First-principles data

* Ti4Ir2C3 [#164]: DFT (r2SCAN) enthalpy of formation -0.72 eV/atom
* Sc2AsS [#166]: DFT (r2SCAN) enthalpy of formation -1.87 eV/atom
* β-NaVO3 [Pnma]: DFT (r2SCAN) enthalpy of formation -2.44 eV/atom [expt.: NaVO3 (C2/c): formation enthalpy -274.04 kcal/mol, or -2.3767 eV/atom (298 K)]
* Al2TiO5 [#15]: DFT (r2SCAN) enthalpy of formation -3.28 eV/atom [expt.: Al2TiO5 (Cmcm): formation enthalpy -629.9 kcal/mol (298 K)]
* ZnGa14GeN16 [#115]: HSEsol enthalpy of formation -0.58 eV/atom
* Fe2TiAl [#225]: DFT (r2SCAN) enthalpy of formation -0.26 eV/atom
* MgNiIr4Zn2 [#25]: DFT (r2SCAN) enthalpy of formation -0.17 eV/atom
* Fe15Pd44P [#83]: DFT (r2SCAN) enthalpy of formation -0.16 eV/atom
* MgCr3N4 [Pm-3m]: DFT (r2SCAN) enthalpy of formation -0.79 eV/atom
* Y3ScO6 [#148]: hybrid DFT (HSE06) enthalpy of formation -3.73 eV/atom
* Na4GeNb2TeO12 [#5]: DFT (r2SCAN) enthalpy of formation -2.12 eV/atom
* In2Zr8N9 [#166]: DFT (PBEsol) enthalpy of formation -1.62 eV/atom